DFT results

According to rev-vdW-DF2//r2SCAN+rVV10, the reaction MoO2Cl2 → MoOCl2* + O* at a full inhibitor layer of acetylacetone (enol) (bound by Hacac → C5H7O2* + ½ H2; 2.7 per nm²) on bare Co(0001) (1.47 nm² cell) (remark: not checked against measurements; the inhibitors move aside, over an unknown barrier) has an energy change of reaction from isolated reactants to adsorbed products of -0.49 eV.